Computed values

Formula; Symmetry; System; Functional; Result
NiNb2O6; P42/n, #86; -; r2SCAN+U, with HSE06's ε∞; "highest vibration at Γ, with the longitudinal shift 867 cm⁻¹; largest principal refractive index 2.34"
KNa5V2O2S6; P21; temperature: 300; Boltzmann equation in r2SCAN; mean width of the phonons, as a share of their frequency, at 300 K by the Boltzmann equation in r2SCAN 8.85 %